crystal & symmetry & theory & result \\
\hline
intermetallic ZrRhZnIn & F-43m, #216 & DFT (r2SCAN) & unscreened Drude plasma frequency ħω_p 1.94 eV; lowest plasmon energy 13.75 eV; solar absorptance αs (opaque) 45 %; visible light transmittance of a 10 nm film 23 %; mean ε2 over 800–2500 nm (interband only, no Drude term) 25 \\
Sc3AuZn2 & P4/mmm & DFT (r2SCAN) & unscreened Drude plasma frequency ħω_p 4.18 eV; lowest bare plasma energy over all polarisations 3.80 eV; lowest plasmon energy 12.81 eV; plasmonic figure of merit −ε′/ε″ at 633 nm 0.01; solar absorptance αs (opaque) 47 %; visible light transmittance of a 10 nm film 35 % \\
intermetallic NiSnBi & R-3m, #166 & r2SCAN+rVV10 & unscreened Drude plasma frequency ħω_p 5.00 eV; lowest bare plasma energy over all polarisations 4.46 eV; lowest plasmon energy 15.34 eV; plasmonic figure of merit −ε′/ε″ at 633 nm 0.04; solar absorptance αs (opaque) 38 %; visible light transmittance of a 10 nm film 21 % \\
intermetallic La₃Rh₈Sn & R3m, #160 & DFT (r2SCAN) & unscreened Drude plasma frequency ħω_p 3.09 eV; lowest bare plasma energy over all polarisations 2.76 eV; lowest plasmon energy 10.79 eV; plasmonic figure of merit −ε′/ε″ at 633 nm 0.43; solar absorptance αs (opaque) 36 %; visible light transmittance of a 10 nm film 22 % \\